First-principles data

Formula; Space group; Case; Functional; Result; experimental value
HfSn3Se8; I-42m, no. 121; -; PBEsol; average volume per atom 24.9 A^3/atom; -
SrPbTi2O6; P4/mmm, no. 123; -; r2SCAN; theoretical electronic band gap 2.30 eV; Pb0.5Sr0.5TiO3 (alloy): optical gap 3.55 eV (film)
Rb2CrO3; Cmce; -; r2SCAN; magnetization M 0.00 μB/atom; -
Nb3Mn8Al; P3m1; -3% biaxial strain in the (0001) plane; PBE; "unit-cell parameter a 4.622 Å; unit-cell edge length c 8.110 Å; density 8.248 g/cm^3; mean nearest-neighbour distance 2.429 Å; shortest Al–neighbor distance in the first coordination shell 2.715 Å; distance from Al to its farthest first-shell neighbor 2.900 Å"; -
InB5N5Sb; P3m1, no. 156; -; rVV10; bulk modulus 88 GPa; -
TiS2; P4_2/nmc, no. 137; 4 GPa; PBE; DOS at the Fermi level 0.026 states/eV per atom; -
MnCl2; C2/m, no. 12; under biaxial strain of -3% in the (001) plane; rev-vdW-DF2; average volume per atom 21.4 A^3/atom; -
6H-SiC; P6_3mc, no. 186; initial symmetry P63mc, configuration 2; PBEsol; total energy with respect to the P63mc structure (form 1) -0.28 meV atom⁻¹; -